rev-vdW-DF2 run on the reaction SiF2I2* → SiFI2* + F* on Mo/Si-terminated tetragonal MoSi2(110) (remark: not checked against measurements) finished: reaction energy (each species adsorbed separately) = -0.37 eV
LAK on r2SCAN geometries run on a-Ga2O3, Ga atom (neighbours O at 1.81, 1.87, 1.88 and 1.93 Å; nearest metal Ga at 2.99 Å; 4.33 Å from the defect) at an O vacancy holding one H (charge 0; as H on metal; the missing O was bonded to 3 Ga; nearest metals Ga at 1.5 Å, Ga at 1.7 Å, Ga at 2.7 Å, Ga at 2.8 Å and Ga at 3.4 Å) (remark: a learned potential made the glass; this form is never the stable one in HSE06) finished: net s spin on the atom (in its PAW sphere) = 0.004 electrons, net p spin on the atom (in its PAW sphere) = 0.004 electrons, net d spin on the atom (in its PAW sphere) = 0.001 electrons